Simulation summary

Compound	Symmetry	System	Functional	Result
Rb2TlScBr6	Fm-3m	at 8 GPa	CHGNet 0.3.0 (machine-learned potential)	volume 30.0 A^3/atom
SnGeO4	Cmmm	-	PBE0	computed direct band gap 3.559 eV